{"formula": "tetragonal Fe3Ni5", "sg": "P4/mmm", "case": "under 6 GPa pressure", "xc": "DFT (LDA)", "calculated band gap Eg [eV]": 0.0}
{"formula": "Tl2SnSe3", "sg": "P-1", "observed": "Tl2SnSe3 (Pnma): band gap 1.3 eV", "xc": "DFT-PBEsol", "calculated band gap Eg [eV]": 0.6}
{"formula": "orthorhombic WTi2Al3", "sg": "Amm2", "case": "uniaxial [001] strain of +2.4%, laterally clamped", "xc": "DFT (r2SCAN)", "calculated band gap Eg [eV]": 0.0}
{"formula": "triclinic C16H12N8Se2", "sg": "P-1", "xc": "DFT (LDA)", "calculated band gap Eg [eV]": 1.9}
{"formula": "B19 MoRh", "sg": "Pmma", "case": "ε_[100] = -2.4%, uniaxial", "observed": "unstrained MoRh (phase not stated): band gap 0 eV (a metal, no gap)", "xc": "vdW-DF-cx", "calculated band gap Eg [eV]": 0.0}
{"formula": "Ru2Ni6Si3Ge", "sg": "Pm", "case": "-1% biaxial strain in the (100) plane", "xc": "DFT (r2SCAN)", "calculated band gap Eg [eV]": 0.0}
{"formula": "orthorhombic VSi2 (vanadium disilicide)", "sg": "Pnma", "observed": "VSi2 (P6222): band gap 0 eV (a metal, no gap)", "xc": "MS0", "calculated band gap Eg [eV]": 0.0}
{"formula": "hexagonal PbS (lead sulfide)", "sg": "P6_3mc", "case": "+1% (0001) biaxial strain", "observed": "unstrained PbS (phase not stated): band gap 0.41 eV (bulk value)", "xc": "hybrid DFT (HSE06)", "calculated band gap Eg [eV]": 0.7}
{"formula": "tetragonal Zr2FeNi9", "sg": "P4/mmm", "xc": "hybrid DFT (HSE06)", "calculated band gap Eg [eV]": 0.0}
{"formula": "orthorhombic C13H9NSe", "sg": "P2_12_12_1", "case": "under 4 GPa pressure", "xc": "HSE06+D3(BJ)", "remark": "doubtful: the cell isn't fully relaxed", "calculated band gap Eg [eV]": 2.9}
{"formula": "TiPt2SSe5", "sg": "P3m1", "case": "+2% biaxial strain in the (0001) plane", "xc": "r²SCAN+D3(BJ)", "calculated band gap Eg [eV]": 0.0}
{"formula": "tetragonal BaAu2P2", "sg": "I4/mmm", "case": "cell parameters taken from BaCu2P2", "xc": "SOGGA", "calculated band gap Eg [eV]": 0.0}